First-principles data

Crystal	Method	Remark	Result
AlN, doped with 10^17.6 cm⁻³ Mg, grown at 1400 °C with anion share 1	our DFT code (r²SCAN)	an upper limit	decimal logarithm of the compensation charge density in cm⁻³ 12
SnS, doped with 10^15.6 cm⁻³ Na, grown at 300 °C with anion share 1 and 10^0 bar of hydrogen, annealed at 250 °C	VASP (PBEsol with hybrid band edges)	hydrogen from H2 or its compound with the anion, whichever gives it the lower chemical potential; an upper limit	decimal logarithm of the compensation charge density in cm⁻³ 12
ZnO doped to 10^16.5 cm⁻³ with lithium, grown at 800 °C in 10^−1 bar of hydrogen with the anion chemical potential a fraction 1 of the way from the anion-poor to the anion-rich limit, and subsequently annealed at 750 °C	our DFT code (r²SCAN)	hydrogen from H2 or its compound with the anion, whichever gives it the lower chemical potential; an upper limit	decimal logarithm of the compensation charge density in cm⁻³ 12
WSe2, doped with 10^20.65 cm⁻³ Nb, grown at 1100 °C with anion share 0.52	HSE06 defect energies with mass action	an upper limit	decimal logarithm of the compensation charge density in cm⁻³ 12
GaAs, doped with 10^15.5 cm⁻³ C, grown at 550 °C with anion share 0.6	VASP (PBEsol)	an upper limit	decimal logarithm of the compensation charge density in cm⁻³ 12
32% AlAs-alloyed GaAs:Be (N_Be = 10^17.4 cm⁻³, T<sub>growth</sub> = 700 °C, anion share = 0.5)	HSE (33% exact exchange) defect energies in mass action	an upper limit	decimal logarithm of the compensation charge density in cm⁻³ 12
gallium-doped Si–41% Ge alloy grown at 500 °C with a dopant concentration of 10^20 cm⁻³	VASP (PBEsol)	an upper limit	decimal logarithm of the compensation charge density in cm⁻³ 12
Ge grown at 850 °C and doped with Ga to 10^19.63 cm⁻³	VASP (PBEsol with hybrid band edges)	an upper limit	decimal logarithm of the compensation charge density in cm⁻³ 12
4H-SiC sample with 10^17.5 aluminum impurity atoms per cubic centimeter, grown at an anion share of 1 and a temperature of 1400 °C	HSE06 defect energies in mass action	an upper limit	decimal logarithm of the compensation charge density in cm⁻³ 12
ZnTe:Cu ([Cu] = 10^16.9 cm⁻³, growth temperature 650 °C, anion share 0.93)	HSE (33% exact exchange) defect energies in mass action	an upper limit	decimal logarithm of the compensation charge density in cm⁻³ 12
10^15 cm⁻³ Mg-doped CuAlS<sub>2</sub> from growth at 950 °C, Cu share 1 and anion share 1	HSE (33% exact exchange) defect energies with mass action	-	decimal logarithm of the compensation charge density in cm⁻³ 17.28; thermodynamic supersaturation -1.09 eV
WS<sub>2</sub> doped to 10^20.17 cm⁻³ with niobium, grown at 950 °C in 10^−3.5 bar of hydrogen with the anion chemical potential a fraction 0.6 of the way from the anion-poor to the anion-rich limit, and subsequently annealed at 600 °C	HSE06 defect energies in mass action	hydrogen from H2 or its compound with the anion, whichever gives it the lower chemical potential; an upper limit	decimal logarithm of the compensation charge density in cm⁻³ 12
SnSe co-doped with 10^18.52 cm⁻³ K and 10^18.4 cm⁻³ Pb and grown at 300 °C with an anion share of 1	our DFT code (r²SCAN)	an upper limit	decimal logarithm of the compensation charge density in cm⁻³ 12
AlSb doped to 10^17.52 cm⁻³ with magnesium, grown at 680 °C in 10^−1 bar of hydrogen with the anion chemical potential a fraction 0.3 of the way from the anion-poor to the anion-rich limit, and subsequently annealed at 450 °C	our DFT code (r²SCAN)	an upper limit	decimal logarithm of the compensation charge density in cm⁻³ 12
BAs:Be ([Be] = 10^19.7 cm⁻³, growth temperature 850 °C, anion share 0.6)	our DFT code (r²SCAN)	an upper limit	decimal logarithm of the compensation charge density in cm⁻³ 12
GaAs with 20% GaSb, doped with 10^18.16 cm⁻³ Be, grown at 400 °C with anion share 0.55	our DFT code (r²SCAN)	an upper limit	decimal logarithm of the compensation charge density in cm⁻³ 12